ωB97X-D3(BJ) predicts that gaseous SnCl4(PH3)⁻ (doublet, anion of: tetrachloro(phosphine)tin) has a largest Cl-Sn-P angle of 169 degrees.